Computed values

crystal; space group; theory; result
Ba₂H₃Br; P-3m1; r2SCAN, quasi-harmonic to first order; "r²SCAN orientation-averaged coefficient of linear thermal expansion at 300 K 24.2 ppm/°C; r2SCAN Grüneisen parameter γ at 300 K 1.64"
IrMgLiGe; F-43m; GGA-PBEsol; "ρ_calc 8.64 g/cm³; density of states at the Fermi level 0.44 per eV per atom"
Rh₂YB₂; I4/mmm; r²SCAN; magnetization M 0.0 μ_B/atom
B2 TlLi; -; anisotropic Eliashberg theory in PBEsol; superconducting transition temperature from anisotropic Eliashberg theory 2.2 K